Simulation summary

1. Pt in Fm-3m, #225, F bound to a monovacancy: r²SCAN (remark: not checked against measurements; run without spin, though r2SCAN would give the crystal moments) log₁₀ c_v for 50% F trapping at 100 °C (c_v in vacancies per host atom) -36.2, log₁₀ c_v for 50% F trapping at 400 °C (c_v in vacancies per host atom) -20.4, log₁₀ c_v for 50% F trapping at 800 °C (c_v in vacancies per host atom) -13.1
2. amorphous MoO3 with 4.1 OH per nm² (a model of molybdenum's native oxide), reaction O-H* + Hf(OtBu)4 → O-Hf(OtBu)3* + tBuOH (Hf(OtBu)4 = tetrakis(tert-butoxo)hafnium), 1.46 nm² cell, gas at 10 Pa: transition-state theory on optB88-vdW//r2SCAN+rVV10 (remark: r2SCAN+rVV10 missed its lab check on sticking probabilities; an upper limit; no saddle was found; one patch of a glass that a learned potential made; with estimated vibrations) log10 of the reaction probability per surface collision at 250 °C 0.0
3. monoclinic HfO2 in P2_1/c, #14, complex of substitutional F on the O site and H in an interstitial position (F_O–H_i), at the O site with 3 Hf neighbors (average distance 2.08 Å), spin moment 0 μB in the 0 charge state and 1 μB in the -1 charge state: HISS (remark: one charge is never the lowest (negative U); the host also self-traps holes; such values missed their lab check) E_em for hole capture at q = -1 (vertical, if radiative) 5.28 eV
4. low-density amorphous structure of InGaZnO4 at 5.24 grams per cubic centimetre, In atom (neighbours O at 2.05, 2.08, 2.19, 2.19 and 2.20 Å; nearest metal Zn at 3.03 Å; 4.69 Å from the defect) at an O vacancy (charge +1; the missing O was bonded to 2 Ga and 1 Zn; nearest metals Ga at 1.8 Å, Zn at 2.1 Å, Ga at 2.5 Å, In at 3.4 Å and In at 3.7 Å): r²SCAN (remark: a learned potential made the glass; this form is never the stable one in HSE06) s-projected atomic spin population (PAW sphere) 0.001 electrons, p-electron spin moment of the atom within its PAW sphere 0.000 electrons, d-projected spin population within the atomic PAW sphere 0.001 electrons